{"formula": "m-HfO2", "case": "tantalum at an interstitial site, overall spin moment 1 μB when the defect charge is +4, 0 μB when it is +3", "xc": "DFT-HSE06", "remark": "the spin is unsure; an unsure charge correction; such values missed their lab check", "lattice relaxation energy in charge state +4, starting from the relaxed structure of charge state +3 [eV]": 0.79, "Huang–Rhys factor S for relaxation in charge state +4 from the geometry of charge state +3": 18, "effective vibrational energy ħΩ of the charge +4 state along the +4/+3 configuration coordinate [meV]": 36, "lattice relaxation energy in charge state +3, starting from the relaxed structure of charge state +4 [eV]": 0.77, "Huang–Rhys factor S for relaxation in charge state +3 from the geometry of charge state +4": 18, "effective vibrational energy ħΩ of the charge +3 state along the +4/+3 configuration coordinate [meV]": 34}
{"formula": "wurtzite GaN", "sg": "P63mc", "case": "complex formed by a nitrogen vacancy and hydrogen at an interstitial site, overall spin moment 1 μB when the defect charge is +1, 0 μB when it is 0", "xc": "DD-r²SCAN", "remark": "one charge is never the lowest (negative U); such values missed their lab check", "lattice relaxation energy in charge state +1, starting from the relaxed structure of charge state 0 [eV]": 1.09, "Huang–Rhys factor S for relaxation in charge state +1 from the geometry of charge state 0": 37, "effective vibrational energy ħΩ of the charge +1 state along the +1/0 configuration coordinate [meV]": 26, "lattice relaxation energy in charge state 0, starting from the relaxed structure of charge state +1 [eV]": 1.12, "Huang–Rhys factor S for relaxation in charge state 0 from the geometry of charge state +1": 34, "effective vibrational energy ħΩ of the charge 0 state along the +1/0 configuration coordinate [meV]": 30}
{"formula": "α-quartz SiO2", "sg": "P3221", "case": "Sn on Si's site next to a vacancy of O, net spin 0 μB at charge 0 and 1 μB at charge -1", "xc": "HISS", "remark": "such values missed their lab check", "lattice relaxation energy in charge state 0, starting from the relaxed structure of charge state -1 [eV]": 1.79, "Huang–Rhys factor S for relaxation in charge state 0 from the geometry of charge state -1": 79, "effective vibrational energy ħΩ of the charge 0 state along the 0/-1 configuration coordinate [meV]": 19, "lattice relaxation energy in charge state -1, starting from the relaxed structure of charge state 0 [eV]": 1.91, "Huang–Rhys factor S for relaxation in charge state -1 from the geometry of charge state 0": 75, "effective vibrational energy ħΩ of the charge -1 state along the 0/-1 configuration coordinate [meV]": 22}
{"formula": "diamond cubic Si", "sg": "Fd-3m", "case": "interstitial Re, net spin 1 μB at charge 0 and 2 μB at charge -1", "xc": "HISS", "remark": "the spin is unsure; such values missed their lab check", "lattice relaxation energy in charge state 0, starting from the relaxed structure of charge state -1 [eV]": 0.02, "Huang–Rhys factor S for relaxation in charge state 0 from the geometry of charge state -1": 0.79, "effective vibrational energy ħΩ of the charge 0 state along the 0/-1 configuration coordinate [meV]": 32, "lattice relaxation energy in charge state -1, starting from the relaxed structure of charge state 0 [eV]": 0.02, "Huang–Rhys factor S for relaxation in charge state -1 from the geometry of charge state 0": 0.77, "effective vibrational energy ħΩ of the charge -1 state along the 0/-1 configuration coordinate [meV]": 31}
{"formula": "β-N4Si3", "sg": "P63/m", "case": "nitrogen interstitial, overall spin moment 1 μB when the defect charge is +2, 0 μB when it is +1", "xc": "DD-r²SCAN", "remark": "from an extrapolated curve; such values missed their lab check", "lattice relaxation energy in charge state +2, starting from the relaxed structure of charge state +1 [eV]": 1.52, "Huang–Rhys factor S for relaxation in charge state +2 from the geometry of charge state +1": 33}
{"formula": "4H-SiC", "sg": "P63mc", "case": "Cu on Si's site, on the hexagonal site of Si, net spin 1 μB at charge -2 and 0 μB at charge -3", "xc": "HISS", "remark": "such values missed their lab check", "lattice relaxation energy in charge state -2, starting from the relaxed structure of charge state -3 [eV]": 0.29, "Huang–Rhys factor S for relaxation in charge state -2 from the geometry of charge state -3": 3.3, "effective vibrational energy ħΩ of the charge -2 state along the -2/-3 configuration coordinate [meV]": 78, "lattice relaxation energy in charge state -3, starting from the relaxed structure of charge state -2 [eV]": 0.29, "Huang–Rhys factor S for relaxation in charge state -3 from the geometry of charge state -2": 3.3, "effective vibrational energy ħΩ of the charge -3 state along the -2/-3 configuration coordinate [meV]": 79}
{"formula": "monoclinic GaInO4Zn", "sg": "P2/m", "case": "complex formed by an oxygen vacancy and hydrogen at an interstitial site, cation-ordered structure, O site coordinated by 3 In + 1 Zn, average distance 2.12 Å, total magnetic moment 1 μB for q = +2 and 0 μB for q = +1, metastable configuration for q = +1", "xc": "DFT-r2SCAN", "remark": "one charge is never the lowest (negative U); the pair isn't bound at some charges; such values missed their lab check", "lattice relaxation energy in charge state +2, starting from the relaxed structure of charge state +1 [eV]": 1.15, "lattice relaxation energy in charge state +1, starting from the relaxed structure of charge state +2 [eV]": 0.78}
{"formula": "bixbyite In2O3", "sg": "Ia-3", "case": "chromium dopant on an indium site, 6-coordinate In site, mean In–O bond length 2.18 Å, spin-only moments 2 μB (charge +1) and 3 μB (charge 0), charge +1 in a higher-lying local minimum", "xc": "DFT-r2SCAN", "remark": "from an extrapolated curve; such values missed their lab check", "lattice relaxation energy in charge state +1, starting from the relaxed structure of charge state 0 [eV]": 0.69, "Huang–Rhys factor S for relaxation in charge state +1 from the geometry of charge state 0": 13}